Calculated properties

* amorphous gallium zinc oxide with an atomic Ga:Zn ratio of 1:5, Zn atom (neighbours O at 1.94, 2.02 and 2.02 Å; nearest metal Zn at 2.73 Å; 1.82 Å from the defect) at an O vacancy (charge +1; the missing O was bonded to 1 Ga and 2 Zn; nearest metals Zn at 1.7 Å, Zn at 1.8 Å, Ga at 2.5 Å, Zn at 2.7 Å and Zn at 2.8 Å): HSE06 on r²SCAN geometries (remark: a learned potential made the glass; this form is never the stable one in HSE06) integrated s spin density within the atom's PAW sphere 0.051 electrons, p spin population ρp inside the atom's PAW sphere 0.053 electrons, d component of the site-projected spin magnetisation (PAW sphere) 0.013 electrons
* amorphous In-Ga-Zn oxide (In:Ga:Zn = 3:1:1), In atom (neighbours O at 2.09, 2.11, 2.15 and 2.21 Å; nearest metal In at 3.15 Å; 2.01 Å from the defect) with the most spin in its sphere at an O vacancy holding one H (charge 0; as H on metal; the missing O was bonded to 2 In, 1 Ga and 1 Zn; nearest metals In at 2.0 Å, In at 2.1 Å, In at 2.5 Å, Zn at 2.6 Å and Ga at 3.2 Å): r2SCAN (remark: a learned potential made the glass; this form is never the stable one in HSE06) integrated s spin density within the atom's PAW sphere 0.079 electrons, p spin population ρp inside the atom's PAW sphere 0.063 electrons, d component of the site-projected spin magnetisation (PAW sphere) 0.009 electrons